hydrolysis of the Si–Ge bond in the SiGe cluster model SiF$_3$-Ge(SiH$_3$)$_3$ by H2O in aqueous solution, neat H₂O, associative path, 3 added explicit H₂O by r²SCAN-D4/SMD//B3LYP-D4 (remark: this method missed its lab check; the change with temperature is unreliable; ωB97M-V's barriers for Ge and SiGe are far above those from measured etch rates) → log10 k (Eyring, per bond, k in s⁻¹, 80 °C, pure water) 4.3, log10 k (Eyring, per bond, k in s⁻¹, 160 °C, pure water) 4.6
aqueous oxidation of the Si-H bond of Si(SiH$_3$)F$_2$-H (a cluster model of silicon) by H$_2$O$_2$ with HCl, multi-step oxidation pathway, 3 extra explicit waters, 1 mol L⁻¹ pre-associated etchant by DLPNO-CCSD(T)/CBS//B3LYP-D4 plus ωB97M-V/SMD solvation (remark: this method missed its lab check; the change with temperature is unreliable) → log10 of the reaction rate per bond in 1/s from the Eyring equation at 80 °C with the preassociated etchant complex at 1 M -3.5
aq. ClO⁻ oxidation of Si(SiH$_3$)(OH)$_2$-SiH$_3$ (Si-Si bond, Si cluster model), one-step oxidation, [etchant] = 1 M, 3 extra explicit H2O by LC-ωPBE-D3(BJ)/SMD//B3LYP-D4 (remark: this method missed its lab check; the change with temperature is unreliable; only the oxidant's O transfer was searched, and its Cl transfer may be much faster) → log10 of the Eyring rate constant per bond (s⁻¹) at 80 °C and 1 M etchant 4.1
reaction in which Br2 in water oxidizes the aluminum–arsenic bond of the AlAs model cluster AlCl2(H2O)-AsH2, stepwise oxidative pathway, 1 M etchant, 3 added explicit waters by LC-ωPBE-D3(BJ)/SMD//B3LYP-D4 (remark: this method missed its lab check; the change with temperature is unreliable; rough, as its top isn't a saddle; the metal has fewer neighbors than in many solids, so may react far more easily than its film; the metal may hold too few waters; ωB97M-V's barriers on metals are below measured ones) → log10 of the Eyring rate constant per bond (s⁻¹) at 80 °C and 1 M etchant 10.5
Si–O bond cleavage by aqueous H$_2$PO$_4$⁻ in the low-k organosilicate cluster model Si(CH$_3$)(OH)$_2$-OSi(OH)$_3$, microsolvated by 3 extra waters, 1 mol/L etchant, associative route by LC-ωPBE-D3(BJ)/SMD//B3LYP-D4 (remark: this method missed its lab check; the change with temperature is unreliable) → log10 of the Eyring rate constant per bond (s⁻¹) at 80 °C and 1 M etchant 1.1, log10 of the Eyring rate constant per bond (s⁻¹) at 160 °C and 1 M etchant 1.1
Zr–N bond scission in Zr(OH)$_3$-NHZr(OH)$_3$ (oxidized Zr nitride surface cluster) by aqueous H$_2$O$_2$ with retention of the O–O bond, 3 added explicit waters, c(etchant) = 1 mol/L, via initial addition of the new group to the metal by ωB97M-V/C-PCM//B3LYP-D4 (remark: this method missed its lab check; the change with temperature is unreliable; the metal has fewer neighbors than in many solids, so may react far more easily than its film; the metal may hold too few waters; ωB97M-V's barriers on metals are below measured ones; forms with a further bridge, which can be much lower, were left out) → log10 of the Eyring rate constant per bond (s⁻¹) at 80 °C and 1 M etchant 2.8
aqueous cleavage of the Si-As bond of SiF3-AsH2 (a cluster model of arsenic-doped silicon) by water, neat H₂O, associative path, 3 added explicit H₂O by PBE0-D3(BJ)/SMD//B3LYP-D4 (remark: this method missed its lab check; the change with temperature is unreliable) → log10 k (Eyring, per bond, k in s⁻¹, 80 °C, pure water) 5.0, log10 k (Eyring, per bond, k in s⁻¹, 160 °C, pure water) 4.9
Si-H bond cleavage in Si(GeH$_3$)$_3$-H (SiGe cluster model) by aqueous NH$_2$O⁻, microsolvated by 3 extra waters, 1 mol/L etchant, associative route by LC-ωPBE-D3(BJ)/SMD//B3LYP-D4 (remark: this method missed its lab check; the change with temperature is unreliable) → log10 of the Eyring rate constant per bond (s⁻¹) at 80 °C and 1 M etchant 0.1
aqueous-phase oxidation of Zn(OH)(H$_2$O)$_2$-SeH (a model cluster for ZnSe) with H$_2$O$_2$ at the Zn-Se bond, with 3 extra water molecules treated explicitly, 1 mol L⁻¹ etchant, oxidation via a multistep mechanism by r²SCAN-D4/SMD//B3LYP-D4 (remark: this method missed its lab check; the change with temperature is unreliable; the metal has fewer neighbors than in many solids, so may react far more easily than its film; the metal may hold too few waters; ωB97M-V's barriers on metals are below measured ones) → log10 of the Eyring rate constant per bond (s⁻¹) at 80 °C and 1 M etchant 3.5
the aqueous cleavage of the Si-O bond of Si(OH)2F-OSi(OH)3 (a cluster model of SiO2) by acid hydrolysis with H3O⁺, 6 further explicit waters, etchant at 1 mol/L, associative path by PBE0-D3(BJ)/SMD//B3LYP-D4 (remark: this method missed its lab check; the change with temperature is unreliable; probably too high, as the hydronium must stay beside the bond) → log10 of the Eyring rate constant per bond (s⁻¹) at 80 °C and 1 M etchant 2.3, log10 of the Eyring rate constant per bond (s⁻¹) at 160 °C and 1 M etchant 2.1
OH⁻/N(CH$_3$)$_4$⁺ attack on the Si–O bond of Si(NH$_2$)(OH)$_2$–OSiH$_3$ (SiON cluster model) in water, microsolvated by 3 additional H2O, c(preassociated etchant) = 1 mol/L, associative path by ωB97M-V/C-PCM//B3LYP-D4 (remark: this method missed its lab check; the change with temperature is unreliable) → log10 of the reaction rate per bond in 1/s from the Eyring equation at 80 °C with the preassociated etchant complex at 1 M 5.8
Si–O bond scission in Si(OSiH$_3$)(OH)$_2$-OSiH$_3$, a molecular model of SiO$_2$, via acidic hydrolysis with H$_3$O⁺ in water, no extra explicit waters, [etchant] = 1 mol/L, by an associative mechanism by DLPNO-CCSD(T)/CBS//B3LYP-D4 plus ωB97M-V/SMD solvation (remark: this method missed its lab check; the change with temperature is unreliable; with so few waters the barrier may be far off) → log10 of the Eyring rate constant per bond (s⁻¹) at 80 °C and 1 M etchant 0.3, log10 of the Eyring rate constant per bond (s⁻¹) at 160 °C and 1 M etchant 1.6
Si-H bond oxidation of SiF$_3$-H by H$_2$O$_2$/HCl in water, multi-step oxidation pathway, 3 extra explicit waters, 1 mol L⁻¹ pre-associated etchant by ωB97M-V/C-PCM//B3LYP-D4 (remark: this method missed its lab check; the change with temperature is unreliable) → log10 of the reaction rate per bond in 1/s from the Eyring equation at 80 °C with the preassociated etchant complex at 1 M -4.5
the aqueous cleavage of the Sc-N bond of ScCl2(H2O)-NHSc(OH)2(H2O) (a cluster model of ScN) by HF2⁻, 3 further explicit waters, etchant at 1 mol/L, a path on which the metal first binds the new group by LC-ωPBE-D3(BJ)/SMD//B3LYP-D4 (remark: this method missed its lab check; the change with temperature is unreliable; rough, as its top isn't a saddle; the metal has fewer neighbors than in many solids, so may react far more easily than its film; the metal may hold too few waters; ωB97M-V's barriers on metals are below measured ones; forms with a further bridge, which can be much lower, were left out) → log10 of the Eyring rate constant per bond (s⁻¹) at 80 °C and 1 M etchant 4.3
hydrolysis of the Si–O bond in the SiO$_2$ cluster model Si(OSiH$_3$)$_2$(OH)-OH by H2O in aqueous solution, neat H₂O, associative path, 3 added explicit H₂O by r²SCAN-D4/SMD//B3LYP-D4 (remark: this method missed its lab check; the change with temperature is unreliable) → log10 k (Eyring, per bond, k in s⁻¹, 80 °C, pure water) -0.3, log10 k (Eyring, per bond, k in s⁻¹, 160 °C, pure water) 0.3
hydrolysis of the Si–O bond in Si(OH)$_3$-OSn(OH)$_3$ (tin silicate cluster model) by water in aqueous solution, neat H₂O, associative path, 3 added explicit H₂O by LC-ωPBE-D3(BJ)/SMD//B3LYP-D4 (remark: this method missed its lab check; the change with temperature is unreliable; the metal has fewer neighbors than in many solids, so may react far more easily than its film; the metal may hold too few waters; forms with a further bridge, which can be much lower, were left out) → log10 k (Eyring, per bond, k in s⁻¹, 80 °C, pure water) 3.9, log10 k (Eyring, per bond, k in s⁻¹, 160 °C, pure water) 5.6
the aqueous oxidation of the Ge-Si bond of GeH(OH)2-SiH3 (a cluster model of SiGe) by H2O2 with HCl, 3 further explicit waters, etchant at 1 mol/L, its parts already together, multistep oxidation by ωB97M-V/C-PCM//B3LYP-D4 (remark: this method missed its lab check; the change with temperature is unreliable; ωB97M-V's barriers for Ge and SiGe are far above those from measured etch rates) → log10 of the reaction rate per bond in 1/s from the Eyring equation at 80 °C with the preassociated etchant complex at 1 M 4.5
aqueous oxidation of the Si-H bond of Si-H at a corner of a ten-atom cage cut from silicon and capped with H, as on a (111) face (a cluster model of silicon) by H2O2 with HF, one-step oxidation mechanism, with 3 additional explicit waters, etchant as a preformed complex at 1 M by ωB97M-V/C-PCM//B3LYP-D4 (remark: this method missed its lab check; the change with temperature is unreliable) → log10 of the reaction rate per bond in 1/s from the Eyring equation at 80 °C with the preassociated etchant complex at 1 M -10.8
water attack on Si(OH)F$_2$-OH with Si–O bond rupture under aqueous conditions, neat H₂O, associative path, 3 added explicit H₂O by ωB97M-V/C-PCM//B3LYP-D4 (remark: this method missed its lab check; the change with temperature is unreliable) → log10 k (Eyring, per bond, k in s⁻¹, 80 °C, pure water) 5.7, log10 k (Eyring, per bond, k in s⁻¹, 160 °C, pure water) 5.3
reaction SiF$_3$-OZr(OH)$_3$ + OH⁻ (aqueous Si–O cleavage, Zr silicate cluster model), microsolvated by 3 extra waters, 1 mol/L etchant, associative route by LC-ωPBE-D3(BJ)/SMD//B3LYP-D4 (remark: this method missed its lab check; the change with temperature is unreliable; the metal has fewer neighbors than in many solids, so may react far more easily than its film; the metal may hold too few waters; forms with a further bridge, which can be much lower, were left out) → log10 of the Eyring rate constant per bond (s⁻¹) at 80 °C and 1 M etchant 6.1
the aqueous oxidation of the Si-H bond of Si(GeH3)3-H (a cluster model of SiGe) by H2O2 with F⁻, 3 further explicit waters, etchant at 1 mol/L, its parts already together, multistep oxidation by r²SCAN-D4/SMD//B3LYP-D4 (remark: this method missed its lab check; the change with temperature is unreliable) → log10 of the reaction rate per bond in 1/s from the Eyring equation at 80 °C with the preassociated etchant complex at 1 M -1.5
the aqueous cleavage of the Si-Si bond of SiH(SiH3)2-SiH3 (a cluster model of silicon) by water, 1 further explicit water, in pure water, direct path with no adduct by PBE0-D3(BJ)/SMD//B3LYP-D4 (remark: this method missed its lab check; the change with temperature is unreliable; a structure keeps a stray imaginary mode) → log10 k (Eyring, per bond, k in s⁻¹, 80 °C, pure water) -12.0, log10 k (Eyring, per bond, k in s⁻¹, 160 °C, pure water) -8.6
aqueous-phase reaction of the HF$_2$⁻ anion with the cyclic silicon nitride cluster SiF$_2$NH(SiH$_2$NH) that breaks the Si–N bond of SiF$_2$-NH, microsolvated by 3 extra waters, 1 mol/L etchant, associative route by DLPNO-CCSD(T)/CBS//B3LYP-D4 plus ωB97M-V/SMD solvation (remark: this method missed its lab check; the change with temperature is unreliable; rough, as its top isn't a saddle; ωB97M-V's Si-N barriers are far below those from measured etch rates) → log10 of the Eyring rate constant per bond (s⁻¹) at 80 °C and 1 M etchant 7.1
acid attack by aqueous H$_3$O⁺ on the silicon nitride model cluster SiF$_3$-N(SiH$_3$)$_2$ with hydrolysis of its Si–N bond, associative path, 1 extra explicit water, 1 M etchant by ωB97M-V/C-PCM//B3LYP-D4 (remark: this method missed its lab check; the change with temperature is unreliable; with so few waters the barrier may be far off; ωB97M-V's Si-N barriers are far below those from measured etch rates) → log10 of the Eyring rate constant per bond (s⁻¹) at 80 °C and 1 M etchant -3.4, log10 of the Eyring rate constant per bond (s⁻¹) at 160 °C and 1 M etchant -1.8